{"formula": "Al diffusion along the Σ19 (116)[1-10] symmetric tilt grain boundary in bcc Mo", "xc": "r2SCAN meta-GGA", "remark": "this method missed its lab check", "segregation energy from its most stable site in bulk Mo (negative if bound) [eV]": -0.67}